DFT results

| Crystal | Symmetry | System | Method | N(E) within ~0.2 eV of EF [states/eV per atom] | Strain energy per atom [meV/atom] | σ_uniaxial (tensile > 0) [GPa] |
|---|---|---|---|---|---|---|
| orthorhombic Ta1 V2 | Cmmm, no. 65 | +1.6% strain applied along the [100] axis | GGA-PBEsol | 1.612 | 1.549 | 1.937 |